{"compound": "monoclinic N2Se2Sr5", "space_group": "C2/m, No. 12", "method": "r2SCAN+rVV10", "n-type DOS effective mass [m0]": 0.30, "effective conduction band density of states (300 K) [per cm³]": 4e+18, "energy of the next conduction band above the lowest one [eV]": 1.34, "hole effective mass [m0]": 1.9, "valence-band density-of-states effective mass [m0]": 1.9, "valence band effective density of states Nv at 300 K [per cm³]": 6.7e+19}
{"compound": "orthorhombic Ce2KNaS4", "space_group": "Imma, No. 74", "method": "r2SCAN+rVV10", "n-type DOS effective mass [m0]": 0.69, "effective conduction band density of states (300 K) [per cm³]": 1.5e+19, "CB1–CB2 separation within the CBM spin channel [eV]": 0.00, "E_CBM(opposite spin) − E_CBM [eV]": 0.19, "valence-band density-of-states effective mass [m0]": 16, "valence band effective density of states Nv at 300 K [per cm³]": 1.6e+21}
{"compound": "orthorhombic CaO7Ti3", "space_group": "Pnma, No. 62", "method": "r²SCAN", "n-type DOS effective mass [m0]": 3.7, "effective conduction band density of states (300 K) [per cm³]": 1.8e+20, "energy of the next conduction band above the lowest one [eV]": 0.00, "hole effective mass [m0]": 4.7, "valence-band density-of-states effective mass [m0]": 7.2, "valence band effective density of states Nv at 300 K [per cm³]": 4.8e+20}
{"compound": "trigonal Ba2NiO6Pt", "space_group": "P-3m1, No. 164", "method": "r2SCAN+U", "n-type DOS effective mass [m0]": 4.5, "effective conduction band density of states (300 K) [per cm³]": 2.4e+20, "energy of the next conduction band above the lowest one [eV]": 0.17, "hole effective mass [m0]": 4.3, "valence-band density-of-states effective mass [m0]": 11, "valence band effective density of states Nv at 300 K [per cm³]": 9.1e+20}
{"compound": "triclinic Br6Cs2TiTl", "space_group": "P-1, No. 2", "method": "r2SCAN+U+rVV10", "n-type DOS effective mass [m0]": 2.0, "effective conduction band density of states (300 K) [per cm³]": 7.4e+19, "CB1–CB2 separation within the CBM spin channel [eV]": 0.08, "E_CBM(opposite spin) − E_CBM [eV]": 0.68, "hole effective mass [m0]": 6.1, "valence-band density-of-states effective mass [m0]": 2.9}
{"compound": "gallosilicate bromide sodalite (BrGa3Na4O12Si3)", "method": "r²SCAN", "n-type DOS effective mass [m0]": 0.47, "effective conduction band density of states (300 K) [per cm³]": 8e+18, "energy of the next conduction band above the lowest one [eV]": 1.76, "hole effective mass [m0]": 32, "valence-band density-of-states effective mass [m0]": 22, "valence band effective density of states Nv at 300 K [per cm³]": 2.6e+21}
{"compound": "cubic Cs2F6MnPb", "space_group": "Fm-3m, No. 225", "method": "r2SCAN+U", "n-type DOS effective mass [m0]": 5.7, "effective conduction band density of states (300 K) [per cm³]": 3.4e+20, "CB1–CB2 separation within the CBM spin channel [eV]": 0.05, "hole effective mass [m0]": 3.6, "valence-band density-of-states effective mass [m0]": 7.0, "valence band effective density of states Nv at 300 K [per cm³]": 4.6e+20}
{"compound": "monoclinic CaCuScSe3", "space_group": "P21/m, No. 11", "method": "r²SCAN", "n-type DOS effective mass [m0]": 0.98, "effective conduction band density of states (300 K) [per cm³]": 2.4e+19, "energy of the next conduction band above the lowest one [eV]": 0.35, "hole effective mass [m0]": 0.91, "valence-band density-of-states effective mass [m0]": 2.0, "valence band effective density of states Nv at 300 K [per cm³]": 7e+19}
{"compound": "hexagonal Cl2Eu7F12", "space_group": "P-6, No. 174", "method": "r²SCAN", "n-type DOS effective mass [m0]": 0.38, "effective conduction band density of states (300 K) [per cm³]": 5.9e+18, "CB1–CB2 separation within the CBM spin channel [eV]": 0.49, "E_CBM(opposite spin) − E_CBM [eV]": 0.49, "valence-band density-of-states effective mass [m0]": 44, "valence band effective density of states Nv at 300 K [per cm³]": 7.3e+21}
{"compound": "Pb4MgTi2WO12", "space_group": "I4/mmm", "method": "r²SCAN", "n-type DOS effective mass [m0]": 1.9, "effective conduction band density of states (300 K) [per cm³]": 6.8e+19, "energy of the next conduction band above the lowest one [eV]": 0.20, "hole effective mass [m0]": 0.51, "valence-band density-of-states effective mass [m0]": 1.0, "valence band effective density of states Nv at 300 K [per cm³]": 2.6e+19}
{"compound": "KY2NbO6", "space_group": "C2/m", "method": "r²SCAN", "n-type DOS effective mass [m0]": 8.2, "effective conduction band density of states (300 K) [per cm³]": 5.9e+20, "energy of the next conduction band above the lowest one [eV]": 0.00, "hole effective mass [m0]": 2.5, "valence-band density-of-states effective mass [m0]": 3.4, "valence band effective density of states Nv at 300 K [per cm³]": 1.6e+20}
{"compound": "tetragonal GeO4Ti", "space_group": "I-4m2, No. 119", "method": "r²SCAN", "n-type DOS effective mass [m0]": 3.3, "effective conduction band density of states (300 K) [per cm³]": 1.5e+20, "energy of the next conduction band above the lowest one [eV]": 1.54, "hole effective mass [m0]": 3.0, "valence-band density-of-states effective mass [m0]": 3.8, "valence band effective density of states Nv at 300 K [per cm³]": 1.8e+20}
{"compound": "trigonal Mo2STe3", "space_group": "P3m1, No. 156", "method": "r2SCAN+rVV10", "n-type DOS effective mass [m0]": 2.1, "effective conduction band density of states (300 K) [per cm³]": 7.8e+19, "energy of the next conduction band above the lowest one [eV]": 0.80, "hole effective mass [m0]": 1.2, "valence-band density-of-states effective mass [m0]": 1.8, "valence band effective density of states Nv at 300 K [per cm³]": 6.2e+19}
{"compound": "monoclinic O5SeTi", "space_group": "C2/c, No. 15", "method": "r²SCAN", "n-type DOS effective mass [m0]": 5.6, "effective conduction band density of states (300 K) [per cm³]": 3.3e+20, "energy of the next conduction band above the lowest one [eV]": 0.00, "hole effective mass [m0]": 7.2, "valence-band density-of-states effective mass [m0]": 11, "valence band effective density of states Nv at 300 K [per cm³]": 9.5e+20}
{"compound": "Cu6PaO8Cl", "space_group": "Fm-3m", "method": "r²SCAN", "n-type DOS effective mass [m0]": 7.2, "effective conduction band density of states (300 K) [per cm³]": 4.8e+20, "CB1–CB2 separation within the CBM spin channel [eV]": 0.06, "hole effective mass [m0]": 3.5, "valence-band density-of-states effective mass [m0]": 5.9, "valence band effective density of states Nv at 300 K [per cm³]": 3.6e+20}
{"compound": "monoclinic AtK3O6Rb2", "space_group": "C2/m, No. 12", "method": "r²SCAN", "n-type DOS effective mass [m0]": 0.76, "effective conduction band density of states (300 K) [per cm³]": 1.6e+19, "energy of the next conduction band above the lowest one [eV]": 3.56, "hole effective mass [m0]": 11, "valence-band density-of-states effective mass [m0]": 15, "valence band effective density of states Nv at 300 K [per cm³]": 1.5e+21}
{"compound": "C12H32Br2CoO10", "space_group": "P-1", "method": "r2SCAN+rVV10", "n-type DOS effective mass [m0]": 18, "effective conduction band density of states (300 K) [per cm³]": 1.9e+21, "CB1–CB2 separation within the CBM spin channel [eV]": 1.21, "valence-band density-of-states effective mass [m0]": 15, "valence band effective density of states Nv at 300 K [per cm³]": 1.5e+21, "spacing between the uppermost valence band and the next one of like spin [eV]": 0.03}
{"compound": "KLiSiAs2", "space_group": "C2/m", "method": "r²SCAN", "n-type DOS effective mass [m0]": 0.28, "effective conduction band density of states (300 K) [per cm³]": 3.8e+18, "energy of the next conduction band above the lowest one [eV]": 0.77, "hole effective mass [m0]": 0.65, "valence-band density-of-states effective mass [m0]": 1.7, "valence band effective density of states Nv at 300 K [per cm³]": 5.7e+19}
{"compound": "rhombohedral BiInO3", "space_group": "R-3, No. 148", "method": "r²SCAN", "n-type DOS effective mass [m0]": 0.51, "effective conduction band density of states (300 K) [per cm³]": 9.2e+18, "energy of the next conduction band above the lowest one [eV]": 3.03, "hole effective mass [m0]": 4.1, "valence-band density-of-states effective mass [m0]": 6.9, "valence band effective density of states Nv at 300 K [per cm³]": 4.5e+20}
{"compound": "monoclinic F5InNaRb", "space_group": "C2/c, No. 15", "method": "r²SCAN", "n-type DOS effective mass [m0]": 0.61, "effective conduction band density of states (300 K) [per cm³]": 1.2e+19, "energy of the next conduction band above the lowest one [eV]": 2.39, "hole effective mass [m0]": 18, "valence-band density-of-states effective mass [m0]": 20, "valence band effective density of states Nv at 300 K [per cm³]": 2.2e+21}
{"compound": "triclinic C16H12N2S4", "space_group": "P-1, No. 2", "method": "r2SCAN+rVV10", "n-type DOS effective mass [m0]": 3.1, "effective conduction band density of states (300 K) [per cm³]": 1.4e+20, "energy of the next conduction band above the lowest one [eV]": 0.11, "hole effective mass [m0]": 2.1, "valence-band density-of-states effective mass [m0]": 2.9, "valence band effective density of states Nv at 300 K [per cm³]": 1.2e+20}
{"compound": "monoclinic Fe3H6NaO14S2", "space_group": "C2, No. 5", "method": "r2SCAN+U", "n-type DOS effective mass [m0]": 19, "effective conduction band density of states (300 K) [per cm³]": 2.1e+21, "CB1–CB2 separation within the CBM spin channel [eV]": 0.00, "hole effective mass [m0]": 7.0, "valence-band density-of-states effective mass [m0]": 6.9, "valence band effective density of states Nv at 300 K [per cm³]": 4.5e+20}
{"compound": "rhombohedral Cd2NpO6Tl", "space_group": "R3, No. 146", "method": "r²SCAN", "n-type DOS effective mass [m0]": 39, "effective conduction band density of states (300 K) [per cm³]": 6e+21, "energy of the next conduction band above the lowest one [eV]": 0.69, "hole effective mass [m0]": 4.5, "valence-band density-of-states effective mass [m0]": 12, "valence band effective density of states Nv at 300 K [per cm³]": 1e+21}
{"compound": "RbPd2F5", "space_group": "Imma", "method": "r²SCAN", "n-type DOS effective mass [m0]": 12, "effective conduction band density of states (300 K) [per cm³]": 1e+21, "CB1–CB2 separation within the CBM spin channel [eV]": 0.00, "hole effective mass [m0]": 1.3, "valence-band density-of-states effective mass [m0]": 3.4, "valence band effective density of states Nv at 300 K [per cm³]": 1.6e+20}